Calculated properties

An O atom (of a hydroxyl; neighbours Zn at 2.05 Å (which has 5 O), In at 2.20 Å (6 O); H at 0.969 Å; 0.97 Å from the defect) at interstitial H (charge +1; as a hydroxyl; nearest metals Zn at 2.4 Å, In at 2.6 Å, In at 2.8 Å, In at 2.8 Å and In at 3.4 Å) in amorphous indium zinc oxide with an atomic In:Zn ratio of 2:1 was studied in r2SCAN with a full core hole (remark: such values missed their lab check; a learned potential made the glass; includes a lasting rearrangement of the glass), where its O K-edge XAS onset shift vs. the same atom in the defect-free structure equals 1.35 eV and its shift in the center of gravity of the O K-edge absorption relative to the same atom without the defect equals 0.98 eV.

Within HSE06-D3(BJ)//r2SCAN+rVV10, the reaction C2H5* + H* → C2H6(g) (recombinative desorption) at two top atoms that face each other across a trough (In-C2H5 and N-H) on otherwise clean InN(10-10) surface (surface supercell of 1.61 nm²) (remark: not checked against measurements) is found to have an E_rxn to fully separated products of 1.29 eV, an energy change of reaction up to the adsorbed products of 0.86 eV and a product desorption energy of 0.43 eV.

Within r²SCAN, substitutional Ge on the Ta site in amorphous Cu50Ta50 (avg. over sites) (remark: this method missed its lab check; a learned potential made the glass; only 1 site gave a value; sites were chosen for an easy hop of the host's atom) is found to have a vacancy-mechanism activation energy referenced to Ta self-diffusion, ΔEm − Eb with Eb positive for attraction of -0.10 eV.

InP (F-43m) with 6.25% of the P atoms replaced by N (1.2×10²¹ cm⁻³) (periodically repeated neutral impurities, r2SCAN+rVV10 lattice of the pure host) was studied in r²SCAN (remark: not checked against measurements), where its mean lattice strain Δa/a on cell relaxation equals -0.970 %, its linear lattice strain per unit dopant concentration equals -7.91 Å3 and its calculated lattice-strain contribution to the doping-induced band gap change equals 0.170 eV.

Within HSE, interstitial S in wurtzite BeO (at the global minimum of its migration energy profile) (remark: a rival form or path lies close; not checked against measurements) is found to have a lowest diagonal component of the elastic dipole tensor in its principal axes, for charge state +2 and a Fermi level at the valence band edge (positive if it swells the crystal) of 22.5 eV, a median eigenvalue of Pij for q = +2 and EF = Ev (positive = lattice expansion) of 25.2 eV and a largest elastic dipole eigenvalue at charge +2, Fermi energy at the valence-band maximum (positive if the lattice expands) of 39.2 eV.

Within r2SCAN molecular dynamics, the recoil ejection of S from the surface of initially clean Mo(100) with 15.2 S atoms added per nm² (single trajectory, topmost S bonded to 3 Mo atoms of the slab and given 6.365 eV of kinetic energy along the outward normal, 0.79 nm² supercell, T = 0 K) is found to have a rise in potential energy 8.87 fs into the simulation of 1.37 eV, a rise in potential energy 19.84 fs into the simulation of 3.44 eV, a rise in potential energy 35.14 fs into the simulation of 4.87 eV, a rise in potential energy 56.75 fs into the simulation of 5.43 eV and a rise in potential energy 82.22 fs into the simulation of 5.72 eV.

A S atom occupying an O lattice site in HfZrO4 (space group No. 7) (O site, CN = 2 Hf + 1 Zr, ⟨d⟩ = 2.11 Å, M = 0 μB (q = +2) and 1 μB (q = +1), metastable geometry for q = +1) was studied in r²SCAN (remark: one charge is never the lowest (negative U); such energies were too low in their lab check), where its photon energy of vertical emission on electron capture at charge +2, if radiative equals 0.29 eV.

Within r²SCAN, a Zn atom (bonded to 3 O; to 4 O without the defect; 2.48 Å from the defect) at an O vacancy (charge 0; the missing O was bonded to 1 In and 3 Zn; nearest metals In at 1.7 Å, Zn at 1.8 Å, Zn at 2.1 Å, Zn at 2.5 Å and In at 3.3 Å) in amorphous indium zinc oxide with an atomic In:Zn ratio of 1:3 (remark: such values missed their lab check; a learned potential made the glass; it may ionize in a larger cell) is found to have a ⁶⁷Zn NQCC (C_Q) of 54.3 MHz and an asymmetry parameter η of the electric field gradient tensor of 0.08.

The etch step (*O)2SiF2 + HF(g) + NH3(g) → (*O)SiF3 + *OH + NH3(g) (HF breaking the Si-O back bond, with NH3 as the proton's relay; once the site has reacted with 1 HF) on a-SiO2 surface, OH coverage 4.1 nm⁻² (initial first coordination shell of one Si: F at 1.57, 1.58 Å and O at 1.59, 1.61 Å, in-plane cell area 1.45 nm²) was studied in r2SCAN+rVV10 (remark: a proton is already shared or passed in the adsorbed state; one patch of a glass that a learned potential made; one site of one small amorphous model; the surface is metastable, as it has a lower form), where its zero-point contribution to E_coads of both molecules before reaction equals 0.17 eV.

the aqueous oxidation of the Si-Si bond of Si(SiH3)(OH)2-SiH3 (a cluster model of silicon) by H2O2 (1 further explicit water, etchant at 1 mol/L, multistep oxidation) was studied in DLPNO-CCSD(T)/CBS//B3LYP-D4 plus ωB97M-V/SMD solvation (remark: this method missed its lab check), where its ΔG(separated reactants → reactant complex) at 25 °C equals 22.2 kJ mol⁻¹, its ΔG_TS1 vs. isolated reactants (Si–O bond making plus 2 H transfers, T = 25 °C) equals 115.2 kJ mol⁻¹, its Gibbs free energy of the intermediate (adduct) relative to the separated reactants at 25 °C equals 75.3 kJ mol⁻¹, its Gibbs free energy change from the separate reactants to transition state 2 (Si–O bond formation, Si–Si and O–O bond rupture, H transfer) at 25 °C equals 80.8 kJ mol⁻¹ and its ΔGPC relative to isolated reactants (T = 25 °C) equals -542.0 kJ mol⁻¹.

interstitial N in the Pt(111) subsurface (most favorable subsurface site in the 2.15–4.3 Å depth range for the most weakly adsorbed atom at a coverage of 10.6 N atoms per nm² (5 per supercell), the rest left on the surface) was studied in rev-vdW-DF2, where its lowest of the three vibrational frequencies of N (host atoms fixed) equals 631 cm⁻¹, its middle of the three vibrational frequencies of N (host atoms fixed) equals 635 cm⁻¹ and its N vib. freq. (fixed host, max. of 3 modes) equals 658 cm⁻¹.

Be on Si's site at the 90° Shockley partial in Si (space group No. 227) (Burgers vector 1/6⟨112⟩, line along ⟨110⟩, glide plane (111), core structure: glide set, with the single-period reconstruction, one defect per 15.4 Å of line) was studied in r²SCAN, where its shortest interatomic distance to Be at the core in charge state 0 equals 2.18 angstrom, its Löwdin Q(Be), core site, charge state 0 equals 1.32 e, its distance from the dislocation core center to the most stable site, q = 0 equals 1.6 angstrom and its Voronoi excess volume, before segregation, of its most favourable core site at charge 0 equals -1.2 %.